DFT results

formula & space group & case & method & remark & result \\
\hline
fluorine incorporated in place of oxygen in the amorphous InGaZnO$_{4}$ network & - & threefold O site in the pristine host, with Ga at 1.86 Å, Zn at 1.97 Å and In at 2.21 Å & DD-PBE0 & a learned potential made the glass; not checked against measurements; one site in one model & incorporation energy of ½F$_{2}$ into the O vacancy (initial charge 0, final charge +1, Fermi energy at the CBM, negative if exothermic) -4.21 eV; incorporation energy of ½F$_{2}$ into the O vacancy (initial charge +2, final charge +1, Fermi energy at the CBM, negative if exothermic) -5.16 eV \\
the reaction CH3CHCHC* → CH2CHCHC* + H* on Al-terminated Al3Ti(110) & - & - & RPBE//rev-vdW-DF2 & not checked against measurements & ΔE of reaction with adsorbates at infinite separation 0.50 eV \\
reaction iPr-amd* → CH3CH(CH3)NC(CH3)NC(CH3)CH3* + H* on Cu(111) & - & iPr-amd: N,N'-diisopropylacetamidinate & r2SCAN+rVV10//rev-vdW-DF2 & not checked against measurements & ΔE of reaction with adsorbates at infinite separation 0.49 eV \\
Sc+W co-substituted HfO$_{2}$ with the tetragonal P42/nmc structure (cation-site fractions: 6.25% Sc, 3.12% W) & - & no applied stress, one SQS realization with cell contents Hf$_{29}$Sc$_{2}$WO$_{64}$ & DFT-LDA & the same calculation in r2SCAN+rVV10 missed its lab check; linear only in small fields; functionals disagree widely & average low-frequency dielectric constant at constant strain 57.8; smallest principal static relative permittivity, strain-clamped 19.7; intermediate principal static dielectric constant (strain-clamped) 61.4; largest principal static dielectric constant at fixed strain 92.2 \\
Σ55 (756)[11-2] symmetric tilt grain boundary in fcc Rh & - & - & PBEsol + Landauer transport & the same calculation in r2SCAN missed its lab check & Sharvin-corrected specific resistance 0.300 fΩ m²; average reflection probability R 39.9 %; G/A (Landauer) 1.331 ×10¹⁵ S/m² \\
hydroxylated α-phase Al$_{2}$O$_{3}$(0001) with 15.3 bridging OH per nm², after adsorbing 4.4 HCl per nm² & - & reaction HCl(g) → HCl(surface, split or whole), lateral cell area of 1.37 nm² & (RPA+rSE)@PBEsol//r2SCAN+rVV10 & not checked against measurements & mean ΔE$_{rxn}$ from zero up to this coverage -0.56 eV \\
bare W(110) surface & - & surface W atom (bonded to 10 W, and to 2 C of the adsorbate; 0.1 Å above the adsorbate-free surface's top heavy atom) beside reacted thiophene (split into C4H4 (on W) and S (on W)), adsorbate coverage of 0.88 per nm² & r2SCAN ΔSCF on r2SCAN+rVV10 geometries & its lab check passed, but had no case like this; other products may be lower & E$_{B}$(W 4f7/2) (E$_{F}$ = 0, calibrated to one experimental line) 31.26 eV; W 4f7/2 relative binding energy (substrate line set to zero) -0.13 eV; W 4f7/2 BE shift from the substrate line (initial-state part only) 0.01 eV; W 4f7/2 XPS shift due to final-state effects, measured from the substrate's own peak -0.14 eV \\
conversion of adsorbed CH$_{2}$C and adsorbed oxygen into adsorbed CHC and adsorbed OH on Mo(321) & - & - & rev-vdW-DF2 & this method missed its lab check & reaction barrier referenced to the separately adsorbed reactants 1.28 eV \\
bimolecular gas-phase exchange SiCl$_{4}$ + AlI$_{3}$ → SiCl$_{3}$I + AlClI$_{2}$ & - & - & ωB97X-D3(BJ) & - & internuclear separation of the reacting Si–Cl bond in the first reactant 2.02 Å; Mayer bond order (MBO) of the reactive Si–Cl bond in the first reactant 1.25; Si Hirshfeld charge (first reactant) 0.34 e; second reactant's reacting Al–I bond length 2.43 Å; MBO(Al–I) for the reacting bond in the second reactant 1.29; Hirshfeld charge on Al in the second reactant 0.35 e \\
isolated neutral Co–Tl atom pair & - & lowest unrestricted SCF solution located & scalar-relativistic r2SCAN & - & 2M_S at R = 0.35 Å 2; 2M_S at R = 0.4 Å 2; 2M_S at R = 0.45 Å 0.00; 2M_S at R = 0.5 Å 0.00; 2M_S at R = 0.6 Å 0.00; 2M_S at R = 0.7 Å 0.00 \\
O vacancy with added H near the amorphous HfO$_{2}$/amorphous In$_{3}$GaZn$_{2}$O$_{8}$ interface & - & 0.1 angstroms inside the HfO$_{2}$ (amorphous) from interface 1 & r2SCAN meta-GGA & one site in one model; one charge is only metastable; the passivant doesn't stay bonded at the defect; includes a wider rearrangement of the stack; the same calculation in HSE06 missed its lab check & ε(+3/+2) − E$_{VBM}$, a-In$_{3}$GaZn$_{2}$O$_{8}$ 4.29 eV \\
aqueous-phase [Hf(OH)$_{3}$(H$_{2}$O)$_{4}$]+ & - & pentagonal-bipyramidal environment, total spin 0 & B3LYP-D4/C-PCM with no outer waters & - & distance from the most positive H to its bonded O atom 0.971 Å; zero-point vibrational energy (ZPVE) 355.4 kJ/mol; coordination number of Hf 7 \\
isolated neutral Rh–W atom pair & - & lowest-lying state found, central collision (b = 0), energy in the centre-of-mass frame & scalar-relativistic CCSD(T) & not checked against measurements & distance of closest approach at 1000 eV 0.720 Å; distance of closest approach at 3000 eV 0.531 Å \\
Co at the coincidence interface of Ir(111) with cubic (3C) SiC(111) terminated by Si & - & 0.77 nm² of interface per solute atom, surface cell ratio 4:3, relative rotation 30°, residual SiC strain 1.9% / 1.9% & r2SCAN meta-GGA & not checked against measurements; an idealized interface, with no sites tried inside the SiC & segregation energy at the most stable site, relative to a substitutional site in bulk Ir (negative = favorable segregation) -0.24 eV \\
monoclinic P21/c ZrO$_{2}$ co-doped with Lu (6.25%) and Ta (6.25%) on the cation sublattice & - & no applied stress, one SQS realization with cell contents Zr$_{28}$Lu$_{2}$Ta$_{2}$O$_{64}$ & HSE06 hybrid DFT & not checked against measurements & mean optical dielectric constant 4.51 \\
aqueous-phase reaction between H$_{2}$O$_{2}$ and Si(SiH$_{3}$)(OSiH$_{3}$)$_{3}$ forming H$_{2}$O and Si(OSiH$_{3}$)$_{4}$ & - & in pure water, 1 M undissociated molecules, continuum solvation only & r2SCAN-D4/SMD//B3LYP-D4 & checked against only a few measurements & reaction Gibbs energy Δ$_{r}$G at 25 °C -536.3 kJ/mol \\
P-for-Se substitution in suspended single-layer penta-PdSe$_{2}$ & - & - & r2SCAN+rVV10 & a lower bound, as the guest's own compounds aren't counted; not checked against measurements & ΔH$_{f}$ of the neutral defect, Se-rich, P referenced to black P 0.60 eV; ΔH$_{f}$ of the neutral defect, Pd-rich, P referenced to black P 0.34 eV \\
aqueous cleavage of the Si-O bond of SiF3-OSO2OH (a cluster model of SiO2 in sulfuric acid) by H3PO4 & - & 3 additional explicit H₂O, etchant at 1 mol L⁻¹, alternative pathway (associative) rather than the lowest found & r2SCAN-D4/SMD//B3LYP-D4 & this method missed its lab check & effective activation Gibbs energy at 25 °C (maximum rise above the lowest preceding minimum, reactants included) 32.2 kJ/mol \\
peroxide defect (q = +2) formed by hole self-trapping in amorphous In-Ga oxide with In:Ga = 1:1 & - & on atoms within a few Å of an O site at the top of the valence band, originally bonded to In at 2.00 Å, In at 2.04 Å, Fermi level at the conduction band minimum, against the perfect film & r2SCAN meta-GGA & a learned potential made the glass; not checked against measurements, and a related check on crystals missed; one site in one model; includes a lasting rearrangement of the glass & energy of formation for charge state +2 2.48 eV \\
zinc-blende indium(III) arsenide & F$\bar{4}$3m, #216 & substitutional Bi impurity at the In site & DD-RSH-CAM & a charge may not be stable; a lower state may be missing; a further charge may be stable; this method missed its lab check & q$_{max}$ (stable charge states) 2 e \\
niobium metal & Im$\bar{3}$m, #229 & O$_{\mathrm{i}}$ migration, path: the lowest for long-range travel & DFT (PBEsol) & an unconfirmed saddle & barrier height for migration 1.08 eV \\
gas-phase reaction HfCl4 + Si(OCH3)(OSiH3)3 → Hf(OSi(OSiH3)3)Cl3 + CH3Cl & - & second reactant: a molecular model of a methoxy group; surface modeled: silica & transition-state theory with Eckart tunneling on ωB97M-V//ωB97X-D3(BJ) & not checked against measurements; another of the model's groups binds in the highest saddle, which may lie too low & base-10 logarithm of the high-pressure-limit probability of reaction per collision at 100 °C -26.3; base-10 logarithm of the high-pressure-limit probability of reaction per collision at 200 °C -22.3; base-10 logarithm of the high-pressure-limit probability of reaction per collision at 300 °C -19.6; base-10 logarithm of the high-pressure-limit probability of reaction per collision at 400 °C -17.6 \\
bare Ru(0001) & - & reaction TiCl4 → TiCl4* (between the inhibitors) at a full inhibitor layer of bis(dimethylamino)dimethylsilane (bound by SiMe2(NMe2)2 → SiC6H17N2* + ½ H2; 1.9 per nm²), 1.57 nm² cell & optB88-vdW//r2SCAN+rVV10 & not checked against measurements; other bonds change too; the inhibitors move aside, over an unknown barrier & reaction energy to the adsorbed products, relative to the separated reactants -2.02 eV \\
CHCHCH_ads → CHCHC_ads + H_ads on silicon-terminated tetragonal WSi$_{2}$(112) & - & - & r2SCAN+rVV10//rev-vdW-DF2 & not checked against measurements & ΔE of reaction with adsorbates at infinite separation -0.54 eV \\